DFT results

Ta3Nb7 (#12) / r2SCAN / theoretical band gap with spin-orbit coupling: 0.00 eV
Ba2AuSb2 (#12) / r2SCAN+rVV10 / theoretical band gap with spin-orbit coupling: 0.00 eV
La2Ge2Bi (#65) / r2SCAN+rVV10 / theoretical band gap with spin-orbit coupling: 0.00 eV
HfZr2Ni3PdAs4 (#6) / r2SCAN / theoretical band gap with spin-orbit coupling: 0.00 eV
Y3Te2S2 (#12) / r2SCAN+rVV10 / theoretical band gap with spin-orbit coupling: 0.00 eV
MgPdPt (P63/mmc) / r2SCAN / theoretical band gap with spin-orbit coupling: 0.00 eV
Na2PaTi2S6 (#12) / r2SCAN / theoretical band gap with spin-orbit coupling: 0.00 eV
BaPtSi4 (C2/m) / r2SCAN / theoretical band gap with spin-orbit coupling: 0.00 eV
Pt2Si3 (#62) / r2SCAN / theoretical band gap with spin-orbit coupling: 0.00 eV
Y3Mg3CuAuAl (#174) / r2SCAN / theoretical band gap with spin-orbit coupling: 0.00 eV
Ba2NpSbS6 (#123) / r2SCAN+rVV10 / theoretical band gap with spin-orbit coupling: 0.00 eV
La2PdPt (R-3m) / r2SCAN / theoretical band gap with spin-orbit coupling: 0.00 eV
Sr4BiSbN (#63) / r2SCAN+rVV10 / theoretical band gap with spin-orbit coupling: 0.00 eV
Au5As3 (#38) / r2SCAN / theoretical band gap with spin-orbit coupling: 0.00 eV
Sc8AsP3Te3 (R-3m) / r2SCAN / theoretical band gap with spin-orbit coupling: 0.00 eV
Ca8Cu2Au (Cm) / r2SCAN / theoretical band gap with spin-orbit coupling: 0.00 eV
AcAgPb (#186) / HSE06 / theoretical band gap with spin-orbit coupling: 0.00 eV
URu2Al10 (#63) / r2SCAN / theoretical band gap with spin-orbit coupling: 0.00 eV; vs observed: band gap = 0 eV (YbFe2Al10 type, a metal, no gap)
Ta3PtN (#11) / r2SCAN / theoretical band gap with spin-orbit coupling: 0.00 eV
Li4PdPtH4 (#123) / HSE06 / theoretical band gap with spin-orbit coupling: 0.00 eV
Y3Bi2Sb (P-3m1) / HSE06 / theoretical band gap with spin-orbit coupling: 0.00 eV
Ta2MoS6 (#12) / HSE06 / theoretical band gap with spin-orbit coupling: 0.00 eV
NaNiUS3 (#63) / r2SCAN / theoretical band gap with spin-orbit coupling: 0.00 eV
LaAu3Al4 (#123) / r2SCAN / theoretical band gap with spin-orbit coupling: 0.00 eV